{"compound": "(001) Sr2La2O5 surface", "space_group": "Cmce, No. 64", "system": "10.2 Å thick", "method": "SOGGA", "valence band maximum below the vacuum level [eV]": 3.88}
{"compound": "MgZn2SSe2", "space_group": "I-4m2", "system": "(100) surface, 7.9 Å film", "method": "r²SCAN", "valence band maximum below the vacuum level [eV]": 6.24}